Simulation summary

gaseous HfCl2 by PBE0-D3(BJ) → E(S = 1) − E(S = 0) 24.9 kJ mol⁻¹
gaseous Rh(C2H5)Cl2 by r2SCAN-D4//ωB97X-D3(BJ) (remark: a ground state's spin is unsure) → spin-splitting energy E(S = 1) − E(S = 0) -4.9 kJ mol⁻¹